Calculated properties

| Compound | Symmetry | System | Functional | Remark | Result |
|---|---|---|---|---|---|
| SnNiSb2 | R3m | - | GGA-PBE | - | density of states within about 0.2 eV of the Fermi energy 0.612 states/eV per atom; average vF 5.807 10⁵ m/s |
| NbWSe2Te2 | P-6m2 | Ta substituting for W, 25% Ta | rev-vdW-DF2 | - | lattice parameter a 3.501 Å; unit-cell parameter c 13.40 Å; mean distance between the dopant and its 6 nearest neighbours 2.791 Å; lattice volume change on a per-atom basis 1.014 % |
| ordered ZnS0.25Se0.25Te0.5 | P3m1 | - | GGA-PBEsol | - | Debye temperature derived from elastic moduli 253.4 K |
| Mg3Pd(111) surface | Pm-3m | 12.0 Å slab | GGA-PBEsol | - | vacuum work function 4.07 eV |
| InTl(110) surface | Imma | 5.6 Å slab | GGA-PBE | - | average nearest-neighbour interatomic distance 3.292 Å; slab thickness between the outermost nuclei 3.767 Å; minimum atomic pair distance r_min 3.167 Å |
| zinc-blende indium(III) phosphide | - | Va(P)× defect, In-rich limit, 32-atom supercell | LDA | doubtful: it includes the strain energy of another functional's geometry | E_f 2.61 eV |
| HfNb8N9 | I41md | far pair | vdW-DF-cx | doubtful: it includes the strain energy of another functional's geometry | pair interaction energy (negative = attractive) 0.041 eV |
| TaNb2Ru9 | P4/mmm | neutral Ru vacancy (site 3 of 4), 24-atom cell, from the pure elements | GGA-PBE | - | E_f 2.40 eV |